r2SCAN+rVV10 predicts that Hg<sub>2</sub>(S<sub>2</sub>)(SO<sub>4</sub>) (space group C2, No. 5) has a net magnetization of 0.0 μB/atom.

r2SCANh predicts that the tantalum vanadium oxide TaVO<sub>5</sub> (space group P2<sub>1</sub>/c, No. 14) has a net magnetization of 0.0 μB/atom.

r2SCAN+rVV10 gives TiS<sub>2</sub> (titanium(IV) sulfide) (space group P6<sub>3</sub>/mmc, No. 194) a net magnetization of 0.0 μB/atom.

r2SCAN+rVV10 predicts that Hg<sub>8</sub>GaGe<sub>2</sub>AsTe<sub>16</sub> (space group P-4, No. 81) has a net magnetization of 0.0 μB/atom.

DFT (r2SCAN) gives La<sub>4</sub>O<sub>4</sub>(O<sub>2</sub>)<sub>3</sub> (space group C2/m, No. 12) a net magnetization of 0.0 μB/atom.

DFT (r2SCAN) predicts that RbTaMoO6 (space group Ima2) has a net magnetization of 0.0 μB/atom.

DFT (r2SCAN) gives intermetallic TaFeAl (space group Imma, No. 74) a net magnetization of 0.0 μB/atom.

DFT (r2SCAN) predicts that intermetallic Pd<sub>5</sub>Au<sub>4</sub>Sn (space group P4/m, No. 83) has a net magnetization of 0.0 μB/atom.

r2SCAN+U gives the strontium manganese oxide Sr<sub>16</sub>Mn<sub>8</sub>O<sub>29</sub> (space group P1, No. 1) a net magnetization of 0.0 μB/atom.

DFT (r2SCAN) predicts that Nb4W2NiTl2 (space group I4/mmm) has a net magnetization of 0.0 μB/atom.

r2SCAN+rVV10 predicts that the tantalum iron cobalt silicide Ta<sub>4</sub>Fe<sub>3</sub>CoSi<sub>4</sub> (space group Pm, No. 6) has a net magnetization of 0.2 μB/atom.

r2SCAN+rVV10 gives Ba<sub>5</sub>Ru<sub>2</sub>O<sub>9</sub>I<sub>2</sub> (space group R-3m, No. 166) a net magnetization of 0.0 μB/atom.

DFT (PBEsol) predicts that the tantalum gold tin carbide Ta<sub>3</sub>AuSnC<sub>2</sub> (space group P2/m, No. 10) has a net magnetization of 0.0 μB/atom.

DFT (r2SCAN) predicts that the zirconium gallium carbide Zr<sub>3</sub>GaC<sub>2</sub> (space group P6<sub>3</sub>/mmc, No. 194) has a net magnetization of 0.0 μB/atom.

DFT (r2SCAN) predicts that the zirconium arsenide Zr<sub>3</sub>As (space group Cmcm, No. 63) has a net magnetization of 0.0 μB/atom.

DFT (r2SCAN) predicts that Ta<sub>5</sub>CN<sub>4</sub> (space group R-3m, No. 166) has a net magnetization of 0.0 μB/atom.

r2SCAN+rVV10 predicts that AgBOS (space group P21) has a net magnetization of 0.0 μB/atom.

HSEsol predicts that rhombohedral NaBiF₆ (space group R3̄) has a net magnetization of 0.0 μB/atom.

r2SCAN+rVV10 gives K<sub>2</sub>Se<sub>2</sub> (potassium diselenide) (space group P-62m, No. 189) a net magnetization of 0.0 μB/atom.

r2SCAN+U+rVV10 predicts that MoB<sub>2</sub>O<sub>6</sub> (space group P2<sub>1</sub>, No. 4) has a net magnetization of 0.0 μB/atom.

r2SCAN+rVV10 gives InAlGe<sub>2</sub>Se<sub>2</sub> (space group R3m, No. 160) a net magnetization of 0.0 μB/atom.

DFT (r2SCAN) gives Nb16Al7C8P (space group P-6m2) a net magnetization of 0.0 μB/atom.

DFT (r2SCAN) gives the lanthanum iron boride LaFeB<sub>4</sub> (space group Pbam, No. 55) (remark: the magnetic order is undecided) a net magnetization of 0.0 μB/atom.

DFT (r2SCAN) predicts that Na2CdOsN4 (space group I-42m) has a net magnetization of 0.0 μB/atom.